Relaxed structures from a DFT study of these cases:
- cleavage on the (111) plane of AlP (F-43m)
- the (111) surface of AlP (F-43m)

They can include metastable forms, forms that only their symmetry keeps from distorting, and reference structures, such as a clean host or a free molecule. Many lattices were held, and may come from another functional. Learned potentials proposed many of the starting structures, and made any amorphous part.

A slab (6 Al and 6 P atoms), relaxed in r2SCAN with the first 4 atoms held:
12
Lattice="3.8707 0 0 1.9354 3.3522 0 0 0 29.1" pbc="T T F"
P 3.871 2.235 12.571
Al 0 0 13.361
P 0 0 15.731
Al 1.935 1.117 16.521
P 0 0 6.376
Al 1.935 1.117 6.991
P 1.935 1.117 9.427
Al 3.871 2.235 10.171
P 1.935 1.117 18.921
Al 3.871 2.235 19.674
P 3.871 2.235 22.094
Al 0 0 22.702

A slab (6 Al and 6 P atoms), relaxed in r2SCAN with the first 4 atoms held:
12
Lattice="3.8707 0 0 1.9354 3.3522 0 0 0 29.1" pbc="T T F"
P 3.866 2.24 12.571
Al 3.866 0.005 13.361
P 3.866 0.005 15.731
Al 1.93 1.123 16.521
P 3.866 0.005 6.38
Al 1.93 1.123 6.992
P 1.93 1.123 9.427
Al 3.866 2.24 10.173
P 1.93 1.123 18.916
Al 3.866 2.24 19.66
Al 3.866 0.005 21.597
P 3.866 2.24 22.155

A slab (6 Al and 6 P atoms, net moment 1.3 μB), relaxed in r2SCAN with the first 4 atoms held:
12
Lattice="3.8707 0 0 1.9354 3.3522 0 0 0 29.1" pbc="T T F"
P 3.866 2.24 12.571
Al 3.866 0.005 13.361
P 3.866 0.005 15.731
Al 1.93 1.123 16.521
P 3.866 0.005 6.347
Al 1.93 1.123 7.002
P 1.93 1.123 9.417
Al 3.866 2.24 10.184
P 1.93 1.123 18.908
Al 3.866 2.24 19.686
Al 3.866 0.005 21.683
P 3.866 2.24 22.218

A slab (6 Al and 6 P atoms, net moment 1.4 μB), relaxed in r2SCAN with the first 4 atoms held:
12
Lattice="3.8707 0 0 1.9354 3.3522 0 0 0 29.1" pbc="T T F"
P 3.871 2.235 12.571
Al 0.001 0.001 13.361
P 0.001 0.001 15.731
Al 1.936 1.118 16.521
P 0.001 0.001 6.342
Al 1.936 1.118 6.999
P 1.936 1.118 9.417
Al 3.871 2.235 10.182
P 1.936 1.118 18.909
Al 3.871 2.235 19.675
P 3.871 2.235 22.074
Al 0.001 0.001 22.762

A slab (24 Al and 24 P atoms, net moment 5.5 μB), relaxed in r2SCAN with the first 16 atoms held:
48
Lattice="7.7415 0 0 3.8707 6.7043 0 0 0 29.1" pbc="T T F"
P 3.871 2.235 12.571
P 7.741 2.235 12.571
P 5.806 5.587 12.571
P 9.677 5.587 12.571
Al 0 0 13.361
Al 3.871 0 13.361
Al 1.935 3.352 13.361
Al 5.806 3.352 13.361
P 0 0 15.731
P 3.871 0 15.731
P 1.935 3.352 15.731
P 5.806 3.352 15.731
Al 1.935 1.117 16.521
Al 5.806 1.117 16.521
Al 3.871 4.47 16.521
Al 7.741 4.47 16.521
P 0 0 6.344
P 3.871 0 6.344
P 1.935 3.352 6.344
P 5.806 3.352 6.344
Al 1.935 1.117 7
Al 5.806 1.117 7
Al 3.871 4.47 7
Al 7.741 4.47 7
P 1.935 1.117 9.419
P 5.806 1.117 9.419
P 3.871 4.47 9.419
P 7.741 4.47 9.419
Al 3.871 2.235 10.182
Al 7.741 2.235 10.182
Al 5.806 5.587 10.182
Al 9.677 5.587 10.182
P 1.935 1.117 18.909
P 5.806 1.117 18.909
P 3.871 4.47 18.909
P 7.741 4.47 18.909
Al 3.871 2.235 19.675
Al 7.741 2.235 19.675
Al 5.806 5.587 19.675
Al 9.677 5.587 19.675
P 3.871 2.235 22.073
P 7.741 2.235 22.073
P 5.806 5.587 22.073
P 9.677 5.587 22.073
Al 0 0 22.762
Al 3.871 0 22.762
Al 1.935 3.352 22.762
Al 5.806 3.352 22.762

A slab (24 Al and 24 P atoms), relaxed in r2SCAN with the first 12 atoms held:
48
Lattice="7.7415 0 0 3.8707 6.7043 0 0 0 31.5" pbc="T T F"
Al 0 0 13.361
Al 3.871 0 13.361
Al 1.935 3.352 13.361
Al 5.806 3.352 13.361
P 0 0 15.731
P 3.871 0 15.731
P 1.935 3.352 15.731
P 5.806 3.352 15.731
Al 1.935 1.117 16.521
Al 5.806 1.117 16.521
Al 3.871 4.469 16.521
Al 7.741 4.469 16.521
P 0.052 0.027 6.118
P 3.821 0.029 6.116
P 1.938 3.293 6.118
Al 5.807 0.614 7.1
Al 1.937 1.116 7.1
Al 3.437 4.72 7.104
Al 8.177 4.72 7.1
P 5.806 1.155 9.398
P 3.903 4.451 9.404
P 7.709 4.45 9.398
P 1.936 1.117 9.46
Al 3.856 2.224 10.212
Al 7.757 2.226 10.211
Al 5.807 5.605 10.212
Al 9.675 5.588 10.179
P 3.874 2.236 12.581
P 7.738 2.237 12.578
P 5.807 5.583 12.581
P 9.676 5.587 12.555
P 1.88 1.149 18.905
P 5.862 1.149 18.906
P 7.742 4.405 18.906
P 3.87 4.47 18.86
Al 3.871 2.218 19.581
Al 5.821 5.594 19.581
Al 9.662 5.595 19.583
Al 7.741 2.235 19.982
P 3.87 2.246 21.923
P 5.796 5.581 21.923
P 9.686 5.581 21.925
Al 3.87 0 22.125
P 7.741 2.235 22.57
Al 2.177 3.491 23.01
Al 5.565 3.491 23.009
Al 3.871 6.425 23.01
P 3.871 4.469 24.483

A slab (24 Al and 24 P atoms), relaxed in r2SCAN with the first 16 atoms held:
48
Lattice="7.7415 0 0 3.8707 6.7043 0 0 0 29.1" pbc="T T F"
P 3.869 2.235 12.571
P 7.739 2.235 12.571
P 5.804 5.587 12.571
P 9.675 5.587 12.571
Al 3.869 0 13.361
Al 7.739 0 13.361
Al 5.804 3.352 13.361
Al 9.675 3.352 13.361
P 3.869 0 15.731
P 7.739 0 15.731
P 5.804 3.352 15.731
P 9.675 3.352 15.731
Al 1.933 1.117 16.521
Al 5.804 1.117 16.521
Al 3.869 4.47 16.521
Al 7.739 4.47 16.521
P 3.868 5.34 5.679
P 7.74 5.34 5.679
Al 5.804 6.379 6.408
Al 9.675 6.378 6.411
P 1.933 1.969 7.239
P 5.804 1.969 7.24
Al 3.868 3.531 7.202
Al 7.739 3.531 7.202
P 1.933 1.175 9.375
P 5.804 1.175 9.375
P 3.869 4.399 9.405
P 7.739 4.399 9.405
Al 5.804 5.522 10.145
Al 9.675 5.522 10.144
Al 3.868 2.243 10.278
Al 7.74 2.243 10.278
P 1.933 1.07 18.888
P 5.804 1.2 18.856
P 3.799 4.489 18.894
P 7.809 4.489 18.894
Al 5.804 5.51 19.641
Al 3.838 2.243 19.653
Al 7.77 2.243 19.653
Al 9.675 5.758 19.859
P 5.804 5.531 22.028
P 3.849 2.016 22.078
P 7.759 2.016 22.078
Al 5.804 3.248 22.214
Al 8.191 6.218 22.177
Al 11.159 6.218 22.177
Al 1.933 3.345 22.67
P 9.675 5.341 23.856

A slab (24 Al and 24 P atoms, net moment 1.1 μB), relaxed in r2SCAN with the first 16 atoms held:
48
Lattice="7.7415 0 0 3.8707 6.7043 0 0 0 29.1" pbc="T T F"
P 3.869 2.235 12.571
P 7.739 2.235 12.571
P 5.804 5.587 12.571
P 9.675 5.587 12.571
Al 3.869 0 13.361
Al 7.739 0 13.361
Al 5.804 3.352 13.361
Al 9.675 3.352 13.361
P 3.869 0 15.731
P 7.739 0 15.731
P 5.804 3.352 15.731
P 9.675 3.352 15.731
Al 1.933 1.117 16.521
Al 5.804 1.117 16.521
Al 3.869 4.47 16.521
Al 7.739 4.47 16.521
P 3.869 5.33 5.672
P 7.739 5.33 5.672
Al 5.804 6.37 6.401
Al 9.675 6.368 6.405
P 1.933 1.961 7.239
P 5.804 1.96 7.24
Al 3.869 3.525 7.2
Al 7.739 3.525 7.2
P 1.933 1.173 9.377
P 5.804 1.173 9.378
P 3.869 4.398 9.402
P 7.739 4.398 9.402
Al 5.804 5.52 10.145
Al 9.675 5.52 10.144
Al 3.868 2.243 10.277
Al 7.74 2.243 10.277
P 1.933 1.091 18.883
P 5.804 1.128 18.862
P 3.827 4.478 18.89
P 7.781 4.478 18.89
Al 3.863 2.232 19.649
Al 7.745 2.232 19.649
Al 5.804 5.541 19.648
Al 9.675 5.65 19.878
P 5.804 5.579 22.043
P 3.833 2.09 22.057
P 7.775 2.09 22.057
Al 5.804 3.284 22.189
Al 8.194 6.332 22.277
Al 11.156 6.332 22.277
Al 9.675 3.597 22.449
P 9.675 5.438 23.933

A slab (24 Al and 24 P atoms), relaxed in r2SCAN with the first 12 atoms held:
48
Lattice="7.7415 0 0 3.8707 6.7043 0 0 0 31.5" pbc="T T F"
P -0.001 0 14.941
P 3.87 0 14.941
P 1.935 3.352 14.941
P 5.806 3.352 14.941
Al 1.935 1.117 15.731
Al 5.806 1.117 15.731
Al 3.87 4.47 15.731
Al 7.741 4.47 15.731
P 1.935 1.117 18.102
P 5.806 1.117 18.102
P 3.87 4.47 18.102
P 7.741 4.47 18.102
Al 1.935 3.351 7.733
P 5.806 1.118 8.464
P 1.935 1.217 8.608
P 3.784 4.421 8.604
P 7.827 4.421 8.604
Al 5.806 5.585 9.172
Al 4 2.162 9.496
Al 7.611 2.162 9.496
Al 9.676 5.738 9.496
P 5.806 5.588 11.619
P 3.873 2.233 11.838
P 7.739 2.233 11.838
P 9.676 5.59 11.837
Al 5.806 3.373 12.566
Al 9.676 3.354 12.582
Al 3.887 6.694 12.567
Al 7.724 6.694 12.567
Al 3.868 2.235 18.887
Al 7.743 2.235 18.887
Al 5.806 5.587 18.887
Al 9.676 5.584 18.903
P 3.862 2.229 21.256
P 7.749 2.229 21.256
P 5.806 5.596 21.257
P 9.676 5.587 21.269
Al 5.806 3.352 21.992
Al 0.009 0.005 22.105
Al 3.861 0.005 22.105
Al 1.935 3.341 22.102
P 5.806 3.353 24.414
P 0.182 0.106 24.481
P 3.688 0.106 24.481
Al 5.806 0.958 24.535
P 1.935 3.139 24.478
Al 3.731 4.549 24.535
Al 7.88 4.549 24.535

A slab (24 Al and 24 P atoms), relaxed in r2SCAN with the first 12 atoms held:
48
Lattice="7.7415 0 0 3.8707 6.7043 0 0 0 31.5" pbc="T T F"
P -0.001 0 14.941
P 3.87 0 14.941
P 1.935 3.352 14.941
P 5.805 3.352 14.941
Al 1.935 1.117 15.731
Al 5.805 1.117 15.731
Al 3.87 4.47 15.731
Al 7.741 4.47 15.731
P 1.935 1.117 18.102
P 5.805 1.117 18.102
P 3.87 4.47 18.102
P 7.741 4.47 18.102
Al 3.87 6.703 7.734
P 7.741 4.471 8.468
P 1.848 1.068 8.608
P 5.892 1.068 8.608
P 3.87 4.569 8.609
Al 3.87 2.234 9.172
Al 7.741 2.385 9.497
Al 5.935 5.513 9.498
Al 9.546 5.513 9.498
P 3.87 2.234 11.621
P 7.741 2.237 11.839
P 5.807 5.586 11.84
P 9.674 5.586 11.84
Al -0.001 0 12.581
Al 3.87 0.02 12.567
Al 1.952 3.342 12.565
Al 5.788 3.342 12.565
Al 3.87 2.237 18.895
Al 7.741 2.233 18.871
Al 5.802 5.587 18.894
Al 9.68 5.587 18.894
P 7.741 2.235 21.205
P 3.87 2.256 21.278
P 5.787 5.576 21.277
P 9.694 5.576 21.277
Al 3.87 -0.001 22.011
Al 7.741 0.057 22.116
Al 5.855 3.324 22.118
Al 9.627 3.324 22.118
P 3.87 0 24.412
Al 3.87 2.396 24.374
Al 5.666 5.506 24.375
Al 9.816 5.506 24.375
P 7.741 0.21 24.466
P 5.988 3.246 24.468
P 9.494 3.246 24.468
